Computed values

When ordered Sn0.125Ge0.75Si0.125 [I-4] (+3% biaxial strain in the (001) plane) is calculated with r2SCAN, the lattice constant a is 5.927 Å, the unit cell dimension c is 11.24 Å, the theoretical density is 4.899 g/cc, the avg. NN distance r_NN is 2.492 Å, the minimum first-shell distance around Ge is 2.459 Å and the longest Ge bond length in the first coordination shell is 2.643 Å.